Computed values

Formula  Space group  Theory  Enthalpy of formation [eV/atom]
orthorhombic Nb8Ge  Fmmm  DFT-r2SCAN  -0.1
Pd2ZrGa  Fm-3m  DFT-r2SCAN  -0.7
trigonal GaSiPS  P3m1  r²SCAN+rVV10  -0.5
rhombohedral Na3Li3MnI8  R-3m  r²SCAN+U+rVV10  -1.3
Ca3BiP  R-3c  r²SCAN+rVV10  -1.2
monoclinic Rb3K2TlCl6  C2/m  r²SCAN+rVV10  -2.1
rhombohedral TaZn3Ga3  R-3m  DFT-r2SCAN  -0.1
hexagonal LaCuSi  P-6m2  DFT-r2SCAN  -0.7
K2Bi8Se13  C2/m  r²SCAN+rVV10  -0.6
Ca2Pd4CuGa3  P-4m2  DFT-r2SCAN  -0.7
orthorhombic RbK3O(NO2)2  Immm  DFT-r2SCAN  -1.0
orthorhombic Y2Rh2ZnAl  Ibam  DFT-r2SCAN  -0.8
tetragonal NaLi2Cl3  I4/mmm  DFT-r2SCAN  -2.1
tetragonal Tl2SeBr6  I4/m  r²SCAN+rVV10  -0.6
monoclinic Ba4PtIn  P21/m  DFT-r2SCAN  -0.5
cubic CaScRh4  F-43m  DFT-r2SCAN  -0.6
Cs3KPo2O6  P-3m1  r²SCAN+rVV10  -1.5
orthorhombic La2GaGe3  Pmm2  DFT-r2SCAN  -0.8
tetragonal MgPd5Ag4  P4/mmm  DFT-r2SCAN  -0.2
hexagonal Sc6Mn5Al7  P63/mcm  DFT-r2SCAN  -0.4
cubic MgCu4Bi  F-43m  DFT-r2SCAN  0.0
HfGaAl6  Cmmm  DFT-r2SCAN  -0.1
Y2Se3  C2/m  r²SCAN+rVV10  -2.2
monoclinic Y4CoPd  C2/c  DFT-r2SCAN  -0.3
triclinic Ca2CoIrO6  P-1  r²SCAN+U  -2.0
monoclinic Pr3EuAl4O12  C2  DFT-r2SCAN  -3.5
monoclinic Ce2Pt4Si2P  Cm  DFT-r2SCAN  -1.2
MgZr2Au  P4mm  DFT-r2SCAN  -0.3
NbNi2Se3  P21/m  r²SCAN+rVV10  -0.6
YHfCo2  P4/mmm  DFT-r2SCAN  -0.3
Rb2LaNpTe4  P2/m  r²SCAN+rVV10  -1.6
hexagonal HfNi5  P6/mmm  DFT-r2SCAN  -0.3